{"compound": "C16H8Cl2Cu2N4O2", "space_group": "P-1", "method": "r2SCAN+rVV10 shifted to the HSE06 gap", "index of refraction at 589 nm for light polarized 5° from the c-axis": 0.93, "589 nm refractive index along an indicatrix axis inclined at 19° to a": 1.73, "refractive index at 589 nm for light polarized at 18° to b": 2.51}
{"compound": "Rb2InTiI6", "space_group": "P-1", "method": "HSE06", "largest unsigned sphere-projected magnetic moment among titanium sites [μB]": 0.94}
{"compound": "CaGa2Se2S2", "space_group": "Cccm", "method": "r2SCAN", "calcium electric field gradient (Vzz) [×10²¹ V/m²]": -1.49, "EFG asymmetry parameter η at the Ca site": 0.35, "absolute value of eQV_zz/h at the calcium nucleus [MHz]": 1.47, "position of the highest-frequency peak in the calcium NQR spectrum [MHz]": 0.311, "gallium electric field gradient (Vzz) [×10²¹ V/m²]": 2.86, "EFG asymmetry parameter η at the Ga site": 0.96}
{"compound": "K2AgCaCl5", "space_group": "Cmc2_1", "method": "r2SCAN+rVV10", "bulk modulus divided by modulus of rigidity": 2.55, "compressional wave velocity [km s⁻¹]": 3.65, "vt [km s⁻¹]": 1.85, "mean acoustic wave velocity [km s⁻¹]": 2.08, "θD [K]": 208, "amorphous limit of the lattice thermal conductivity [W m-1 K-1]": 0.46}
{"compound": "UB4", "space_group": "P4/mbm", "method": "r2SCAN", "largest on-site spin moment (sphere-integrated) [μB]": 1.85, "energy difference E_non-AM − EAM between the most stable non-altermagnetic and altermagnetic orders [meV per magnetic atom]": -111}
{"compound": "Mg3AgAu6", "space_group": "P21/m", "method": "r2SCAN", "Drude plasma frequency [eV]": 5.98, "root mean square (RMS) electron velocity on the Fermi surface [×10⁵ m/s]": 9.49, "ρλ [×10⁻¹⁶ Ω m²]": 13.9, "ωp,min [eV]": 5.02, "largest intraband plasma frequency [eV]": 7.25, "ρλ product along the best axis [×10⁻¹⁶ Ω m²]": 9.87}
{"compound": "Y3Ni7Si4", "space_group": "C2/m", "method": "r2SCAN", "distance between the nearest nickel and silicon atoms [angstrom]": 2.29, "distance between the nearest yttrium and nickel atoms [angstrom]": 2.83, "distance between the nearest yttrium and silicon atoms [angstrom]": 2.84}
{"compound": "Eu2H2BrCl", "space_group": "P4mm", "method": "r2SCAN shifted to the HSE06 gap", "computed absorption edge offset above Eg [eV]": 0.07, "photon energy hν at the 10 per micron onset of direct absorption [eV]": 3.22, "direct absorption coefficient at 589 nm [per μm]": 0.00, "ideal solar cell efficiency for a 0.5 μm thick absorber with direct absorption only [%]": 12.0}
{"compound": "FePt6Sn", "space_group": "P4/mmm", "method": "r2SCAN", "relative change in magnetic moment per unit volumetric strain, (dM/M)/(dV/V)": 0.25, "B [GPa]": 233}
{"compound": "Ta2AgAl3", "space_group": "P6_3/mmc", "method": "r2SCAN", "density of states at the Fermi level with spin-orbit coupling [per eV per atom]": 0.17}
{"compound": "RbMg2PuCl8", "space_group": "P-1", "method": "r2SCAN+rVV10", "magnetic moment per atom [Bohr magnetons per atom]": 0.42}
{"compound": "C4H7ONICl", "space_group": "P-1", "method": "r2SCAN+rVV10", "K0 [GPa]": 12}